Simulation summary

Compound	Symmetry	Case	Theory	Remark	ω_max(Γ) [1/cm]
Li4MnTe4	I-42m	-	DFT (PBEsol)	without LO-TO splitting	334
V2Ta4C3N3	P3m1	-	PET-OMat-S (machine-learned potential)	without LO-TO splitting	691
Pt7Ag	Fm-3m	-	hybrid DFT (HSE06)	without LO-TO splitting	216
Sc4RhAu2Ga	R-3m	-	DFT (PBEsol)	without LO-TO splitting	238
C22H8S6	P-1	under an applied pressure of 0.5 GPa	r2SCAN+D3(BJ)	without LO-TO splitting	3216
MgSn2ZnTe4	P2/m	-	PET-MAD-S 1.6 (machine-learned potential)	without LO-TO splitting	194
CoTiAl6	P-6m2	-	EAM (force field)	doubtful: it relaxed to a cell whose proportions differ from the given one's by over 8%; without LO-TO splitting	292
Ti5Zn3	Cmmm	-	DFT (PBEsol)	without LO-TO splitting	280
Cs2Sr2STe2	C2/m	-	MACE-MPA-0+D3(BJ) (machine-learned potential)	without LO-TO splitting	298
Nb2NiCo3	R-3m	-	MACE-MPA-0 (machine-learned potential)	without LO-TO splitting	339
NaH6PO6	P212121	under an applied pressure of 2.5 GPa	DFT (PBEsol)	without LO-TO splitting	3506
PdAuAl2	P-3m1	-	MACE-MPA-0 (machine-learned potential)	without LO-TO splitting	234
Pb3Hg3S2Te4	P4mm	-	PET-OMat-S (machine-learned potential)	without LO-TO splitting	253
TlZnSbBr6	P312	-	DFT (PBEsol)	without LO-TO splitting	179
GaSeO	P1	-	DFT (PBEsol)	without LO-TO splitting	609
HoNi3B2	P6/mmm	-	MACE-MPA-0 (machine-learned potential)	not the ground state; without LO-TO splitting	559